Calculated properties

* V2O(PO4) [I41/amd]: r²SCAN+U calculated whole band gap of the insulating spin 4.10 eV
* tetragonal Zr5Fe2Bi intermetallic [No. 140]: r2SCAN volume 20.8 Å³ per atom
* tetragonal barium zinc bismuth antimonide (BaZnBiSb) [No. 139]: r²SCAN+rVV10 formation energy -0.72 eV per atom
* orthorhombic Ca3Ag3Al8 intermetallic [No. 71]: r2SCAN plasma frequency 4.03 eV, rms Fermi velocity 6.86 ×10⁵ m/s, resistivity times mean free path 21.6 ×10⁻¹⁶ Ω m², lowest plasma frequency 3.74 eV, highest plasma frequency 4.24 eV, resistivity times mean free path along best axis 19.2 ×10⁻¹⁶ Ω m²
* monoclinic In2Au2Se3S [No. 5]: r²SCAN+rVV10 calculated least direct gap 1.65 eV, calculated band gap with spin-orbit coupling 1.42 eV
* hexagonal CuY3SiS7 [No. 173]: r2SCAN electrons per atom (filled shells, Y 4d) 1.8, electrons per atom (filled shells, Cu 3d) 9.7, band centre from the valence band top (filled shells, Cu 3d) -1.78 eV, electrons per atom (filled shells, Si 3p) 2.2, electrons per atom (filled shells, S 3p) 4.7, band centre from the valence band top (filled shells, S 3p) -2.79 eV
* tetragonal MgFeGa intermetallic [No. 129]: r2SCAN interband ε2 (0.5 eV) 64, interband ε2 (0.75 eV) 43, interband ε2 (1 eV) 24, interband ε2 (1.25 eV) 22, interband ε2 (1.5 eV) 18, interband ε2 (2 eV) 15
* orthorhombic silver scandium tin selenide (AgScSnSe3) [No. 63]: r²SCAN shifted to the HSE06 gap refractive index at long wavelengths 3.30, electronic permittivity 10.9, refractive index at 589 nm 4.56, birefringence at long wavelengths 0.146, birefringence at 589 nm 0.744, onset of direct absorption at 1 per μm 1.82 eV
* monoclinic silver magnesium tin telluride (AgMgSn2Te4) [No. 10]: r²SCAN+rVV10 interband ε2 (3 eV) 30, interband ε2 (5 eV) 5.2
* orthorhombic lithium gadolinium gold oxide (LiGd4AuO8) [No. 65]: r2SCAN hole mass (along c) 1.6 m_e, hole mass (along a) 1.7 m_e
* tetragonal Sn5SbSe4 [No. 87]: r²SCAN+rVV10 absorption of a small sphere in water (400 to 700 nm) 9.2 μm²/μm³, absorption of a small sphere in water (700 to 1350 nm) 2.7 μm²/μm³
* monoclinic TiPt2Cu2 intermetallic [No. 12]: r2SCAN reflectance (450 nm) 55 %, reflectance (550 nm) 57 %, reflectance (633 nm) 57 %, reflectance (650 nm) 57 %
* orthorhombic radium silver fluoride (Ra2AgF8) [No. 71]: r2SCAN electrons per atom (filled shells, Ag 4d) 8.9, band centre from the valence band top (filled shells, Ag 4d) -3.03 eV, electrons per atom (filled shells, F 2p) 5.6, band centre from the valence band top (filled shells, F 2p) -1.98 eV
* monoclinic Fe2Cl3F [No. 12]: r²SCAN+U+rVV10 electron mass (along b) 22 m_e
* tetragonal lanthanum copper tin germanide (La2Cu4Sn3Ge) [No. 115]: r2SCAN states at the Fermi level 0.35 per eV per atom
* orthorhombic calcium silver silicide (CaAgSi2) [No. 62]: r2SCAN reflectance (450 nm) 42 %, reflectance (550 nm) 41 %, reflectance (633 nm) 41 %, reflectance (650 nm) 42 %